Computed values

Calculations on monoclinic SnSc₂Se₃S [Cm, No. 8] with r2SCAN meta-GGA yield a volume of 25.9 Å^3/atom. Calculations on trigonal sodium iridium sulfide NaIrS₂ [P3̄m1, No. 164] with WC yield a volume of 17.9 Å^3/atom.